When bulk CuInSe2 (chalcopyrite, I-42d) is measured, the band gap is 1.0 eV (298 K). The (110) surface of chalcopyrite CuInSe2 (I-42d) (4.1 Å film) was studied in HSEsol, where its theoretical minimum direct energy gap equals 2.230 eV.